Computed values

compound  symmetry  theory  formation energy [eV/atom]  expt.
epsilon-TaN  No. 189  r²SCAN  -1.36  TaN (phase not stated): formation enthalpy = -252.4 kJ/mol (298 K)
MgRu3Sb3  Cm  r2SCAN+rVV10  -0.19  -